First-principles data

* Li3Al2O4 (P-3m1): r²SCAN net spin moment 0.00 μB per atom
* L21 VCo2Si: r²SCAN net spin moment 0.75 μB per atom
* Cd2OSe (I-42d): HSE06 net spin moment 0.00 μB per atom
* L10 AgPd (P4/mmm): r²SCAN net spin moment 0.00 μB per atom
* SrIr2As2 (P3221): r2SCANh net spin moment 0.00 μB per atom
* Cu24Al7Sb (Imm2): r²SCAN net spin moment 0.00 μB per atom
* Fe3CoN4 (P-43m): r²SCAN net spin moment 0.15 μB per atom
* Pd2SeI2 (I4_1/amd): HSE06 net spin moment 0.00 μB per atom